Calculated properties

nitratine (NaNO₃) (R-3c), 2 GPa by HSE06@PBE => theoretical bandgap energy 5.25 eV